pristine Cu(100), surface Cu atom (bonded to H and 8 Cu, and to Si of the adsorbate; 0.1 Å above the adsorbate-free surface's top heavy atom; Cu-Cu 2.45 to 2.68 Å, Cu-adsorbate Si 2.41 Å) beside reacted SiH4 (split into SiH2 (on Cu) and 2 × H (on Cu)), areal coverage of 0.99 per square nanometer by r2SCAN+rVV10 (remark: other products may be lower) => Cu-H bond distance 1.67 Å